First-principles data

## ordered Hf0.5Zr0.5O2 (Pc), defect pair of a titanium-for-hafnium substitution and a lanthanum-for-zirconium substitution (TiHf–LaZr), polar orthorhombic phase, Hf and Zr in alternate (001) planes, charge 0, spin 1/2, about C1 symmetry, nucleus: O with 1 O at 2.13 Å, 1 Hf at 2.14 Å, 2 Zr at 2.17 to 2.22 Å and 1 Ti at 2.59 Å, with the most spin
r2SCAN on HSE06 geometries results
remark: a lower, rearranged state exists; in a test radical the isotropic part was over 25% off the all-electron value
¹⁷O A_iso: -90.0 MHz
A_dip(¹⁷O) (A∥ = A_iso + 2A_dip): -80.3 MHz

## bare Ta(110) facet, reaction AlMe3 → AlMe2* + Me* (dissociative adsorption), 1.23 nm² simulation cell
r2SCAN+rVV10 results
TS bond length of the Al–C bond that is cleaved: 2.23 angstrom
lower bound on the magnitude of the imaginary frequency at the transition state: 131 cm⁻¹

## gaseous Hf(NiPr2)(OMe)3⁻, doublet, anion of: (diisopropylamido)trimethoxohafnium
ωB97X-D3(BJ) results
remark: the ion is at best metastable
energy of zero-point vibrations: 8.653 eV

## CH3CHI adsorbed on Mo(110) precovered with 5.3 Br per nm², 1.12 nm² cell
rev-vdW-DF2 results
remark: an adsorbed state may be short-lived
longest carbon-hydrogen bond length in the adsorbate: 1.11 angstrom
adsorbate C–C bond length: 1.49 angstrom
C–I bond length in the adsorbate: 2.08 angstrom

## gaseous AlMe(vinyl), name: methyl(vinyl)aluminium
binary-encounter-Bethe (BEB) theory on G0W0 levels//ωB97X-D3(BJ) results
remark: not checked against measurements
total ionisation cross section σ_ion for 8 eV electrons: 0.118 Å²
total ionisation cross section σ_ion for 10 eV electrons: 0.524 Å²
total ionisation cross section σ_ion for 12 eV electrons: 1.33 Å²
total ionisation cross section σ_ion for 15 eV electrons: 2.92 Å²
total ionisation cross section σ_ion for 20 eV electrons: 5.82 Å²
total ionisation cross section σ_ion for 30 eV electrons: 9.57 Å²

## monoclinic zirconium oxide, molybdenum-for-zirconium substitution (MoZr), charge 0, spin 1, about C1 symmetry, nucleus: Mo with 7 O at 2.02 to 2.21 Å, part of the defect and with the most spin
r2SCAN on HSE06 geometries results
remark: transition-metal guests' couplings missed their lab check; the orbital term is left out, and may be large
a_iso for molybdenum-95: 81.6 MHz
molybdenum-95 axial hyperfine coupling b (A∥ = a + 2b): -8.53 MHz

## shorted FeCAP made of (001)-oriented Pca21 HfO2 and Zr(0001) electrodes, 8 cation layers thick, hcp Zr strained to match the film, abrupt interfaces, single domain, polarization relative to cubic fluorite
RPBE on r2SCAN+rVV10 geometries results
remark: the same calculation in HSE06 missed its lab check; the electrode is strained by up to 7.1%; an electrode reconstructed
conduction-band offset from the electrode Fermi level (P away from the interface): 0.99 eV
electron SBH at the interface on the head side of the polarization vector: 1.24 eV
φBp at the interface where P points from the electrode into the film: 3.57 eV
Φp (P pointing toward the interface): 3.33 eV

## SiO2(101)-supported Pd_3 (α-cristobalite phase, 2.4 –OSiMe3 and 2.4 –OH per nm² of surface), adsorbed without reacting with the surface
DFT (PBEsol) results
remark: the same calculation in r2SCAN+rVV10 missed its lab check; may include a change of the surface itself; an atom lies within the surface; rests on an intact structure that is metastable against reacting with the surface; the flat form isn't level
energy of the heaped or upright form relative to the flat-lying form: 0.24 eV